Calculated properties

A-type lanthanum oxide, Si-Ge pair (SiLa–GeLa), charge -1, spin 1/2, about C1 symmetry, nucleus: Ge with 2 O at 1.91 to 1.95 Å, part of the defect and with the most spin | PBEsol on HSE06 geometries (remark: this charge is never the stable one; the isotropic part lacks core polarization) | isotropic ⁷³Ge hyperfine coupling a 21.3 MHz | axial ⁷³Ge hyperfine coupling b (A∥ = a + 2b) -23.6 MHz
gaseous PbBr, name: lead monobromide | G0W0@ωB97X-D3(BJ)//ωB97X-D3(BJ) (remark: not checked against measurements) | binding energy of occupied level 7 (counted from the highest, with levels of like energy grouped) 23.1 eV
bare (111)-oriented iridium surface, ordered monolayer of the thiol C11H22S (R-SH → RS* + ½ H2, R = undec-10-enyl), coverage 3.93 molecules nm⁻², 1 per surface cell | rev-vdW-DF2 (remark: not checked against measurements) | work function of the uncoated surface 5.78 eV
a-InGaZnO (In:Ga:Zn = 10:1:1), O atom (bonded to 3 In and 1 Zn; 3.09 Å from the defect) at an O vacancy (charge +2; the missing O was bonded to 4 In; nearest metals In at 2.1 Å, In at 2.2 Å, In at 2.5 Å, In at 2.7 Å and In at 3.0 Å) | DFT-r2SCAN (remark: not checked against measurements; a learned potential made the glass; includes a lasting rearrangement of the glass; without the cell's charged background, about 0.2 eV higher per unit of positive charge; with the core hole its sign may differ) | initial-state O 1s binding-energy shift (relative to its element's mean in the defect-free film) 0.11 eV | initial-state O 1s binding-energy shift (relative to the same atom without the defect) -0.34 eV
Co adatom on pseudomorphic 2 ML Ni/Ru(0001) | r²SCAN+rVV10 (remark: this method missed its lab check on metal adatoms; a lower site may have been missed; it's partly embedded in the top layer; the added element's arrangement is assumed) | adsorption energy from the free atom (negative if bound) -4.138 eV
H₃O⁺-mediated Zn–S bond hydrolysis in Zn(OH)(H₂O)₂–SH (ZnS cluster model) in aqueous solution, hydrolysis reaction, 3 additional explicit waters, etchant concentration 1 mol/L | ωB97M-V/C-PCM//B3LYP-D4 (remark: this method missed its lab check; includes the metal's uptake of water; the metal may hold too few waters) | Gibbs energy of the reactant complex relative to the separated reactants (25 °C) -56.9 kJ/mol | Gibbs energy of the transition state relative to the separated reactants (Zn-S breaks, 25 °C) 0.4 kJ/mol | Gibbs energy of the product complex relative to the separated reactants (25 °C) -22.0 kJ/mol
the aqueous reaction H2O2 + Si(OH)3(SiH2F) → H2O + Si(OH)3(OSiH2F), undissociated molecules at 1 mol/L in pure water, no explicit solvent | DLPNO-CCSD(T)/CBS//B3LYP-D4 plus ωB97M-V/SMD solvation (remark: checked against only a few measurements) | Gibbs energy of reaction at 25 °C -593.9 kJ/mol
initially bare TiN(100), then modified (N replaced by 2 O: 11.2 per nm²), recoil ejection of O from the surface, kick along the outward normal to the O atom, which has 2 O-Ti bonds to the surface and lies 0.08 Å below the highest atom, 0.71 nm² cell at 0 K | DFT-r2SCAN | mean length of its O-Ti bonds to the surface (before the kick) 1.83 Å | Bader charge of the kicked O (before the kick) -1.11 e | mean Bader charge of the Ti bonded to it (before the kick) 2.13 e
TaB2 (space group P6/mmm), C trapped at a vacancy of B, C next to 3 B | PBEsol on rescaled r²SCAN geometries (remark: not checked against measurements; the real crystal is probably full of vacancies, unlike this ideal one) | binding energy of interstitial C to the vacancy (positive if they attract, without zero-point energy) 2.53 eV | binding energy of interstitial C to the vacancy (positive if they attract, with zero-point energy from r2SCAN) 2.58 eV
ZrSiO4 (space group I41/amd), La on Zr's site next to P on Si's site, charge -2, C1 symmetry, atom: the defect's P, with 3 O and 1 Si as neighbours | RPBE at r²SCAN's lattice | single-atom (Einstein) wavenumber (stiffest axis, with all other atoms held) 720 cm-1
a single Ni adatom at an A step (with a square microfacet) of Pd(111) | transition-state theory on r²SCAN+rVV10 with PBEsol's prefactor (remark: this method missed its lab check on barriers; the slab's magnetism may be an artefact; the prefactor is assumed, and may be tenfold off) | rate per path of descending the step by exchange (25 °C) 2e+07 s⁻¹ | rate per path of descending the step by exchange (100 °C) 2.2e+08 s⁻¹ | rate per path of descending the step by exchange (250 °C) 3.3e+09 s⁻¹ | rate per path of descending the step by exchange (400 °C) 1.5e+10 s⁻¹
wurtzite GaN (space group P63mc), Fe on Ga's site next to Mg on Ga's site, charge 0, spin 2, about Cs symmetry, nucleus: Ga with 4 N at 1.91 to 1.98 Å, 3.21 Å from the atom with the most spin, mean of 2 alike | DFT-HSE06 | net spin on the atom (in its Voronoi cell) 0.009 electrons | net s spin on the atom (in its PAW sphere) 0.002 electrons | net p spin on the atom (in its PAW sphere) 0.004 electrons | net d spin on the atom (in its PAW sphere) 0.002 electrons